Simulation summary

Within PET-OMat-S (machine-learned potential), the trigonal LaScNi$_{2}$Ga$_{2}$ (10-10) surface (P-3m1) (t$_{film}$ = 14.7 Å) (remark: doubtful: the cells may differ in a second way, such as a distortion that only some of them made, so their differences needn't come from the stated change) is found to have a surface energy of 1.32 J/m².

Ta substituting for Y (next to 12 Si) in Y2RhSi3 (P63/mmc) (1 in 8) was studied in r2SCAN+D3(BJ)-ATM, where its density of states within about 0.4 eV of the Fermi level equals 0.285 states/eV per atom.

A neutral missing calcium atom (3-fold site) in monoclinic SrCa$_{2}$Cu$_{2}$ (Cc) (30-atom cell, chemical potentials of the pure elements) was studied in r2SCAN, where its formation energy equals 1.38 eV.

trigonal MgZn$_{5}$Se$_{4}$Te$_{2}$ (P31m) was studied in HSE06, where its calculated widest gap near the Fermi level equals 2.286 eV and its calculated gap between filled and empty levels equals 2.286 eV.

the tetragonal Sc$_{4}$PdGa$_{3}$ (110) surface (P4/mmm) (t$_{film}$ = 11.7 Å) was studied in HSE06 (remark: doubtful: the k-mesh, or the interpolation on it, may be too coarse), where its work function equals 3.90 eV.

Cobalt incorporated on the platinum sublattice in triclinic Ba$_{6}$PtAs$_{2}$ (P-1) (sublattice concentration 1/4) was studied in HSE06, where its substitution energy equals 4.08 eV.

Within LDA, a neutral missing fluorine atom in trigonal Na$_{2}$SnF$_{6}$ (P-31m) (27 atoms per supercell) is found to have a net spin moment of the cell of 1 μB and a largest spin moment on one atom of 0.754 μB.

CaMgFe6O10 (Amm2) was studied in PBEsol, where its net magnetic moment equals 1.11 μB per atom.

Mo substituting for Ti in β-Al2TiO5 (Cmcm) (1 in 6) was studied in HSE06 (remark: doubtful: it includes the strain energy of another functional's geometry), where its substitution energy equals 4.62 eV.

A neutral missing antimony atom in orthorhombic Cs$_{2}$TiSb$_{2}$ (Ibam) (30 atoms per supercell) was studied in TM (remark: doubtful), where its net spin moment of the cell equals 1 μB and its largest spin moment on one atom equals 0.878 μB.

Cs2NaCrF6 (Fm-3m) was studied in LDA, where its largest spin moment on one atom equals 2.965 μB.

Within HSE06, monoclinic Mg$_{2}$CuInSe$_{4}$ (Cm) is found to have a calculated widest gap near the Fermi level of 1.014 eV and a calculated gap between filled and empty levels of 1.014 eV.